Calculated properties

HSE run on Pt₆Ag₃AuCu₄ in No. 1 (remark: doubtful: it includes the strain energy of another functional's geometry) finished: ΔE_mix vs. C2/m Pt₃Ag₂Cu₂ and C2/m Pt₃Au₂Cu₂ = -2.202 meV per atom